Calculated properties

| Crystal | Space group | Functional | Result |
|---|---|---|---|
| monoclinic NiCoGeSi | P2_1 | GGA-PBE | volume 12 Å³ per atom |
| triclinic Li2H6SeSO10 | P1 | GGA-PBEsol | average electron effective mass 0.89 m0 |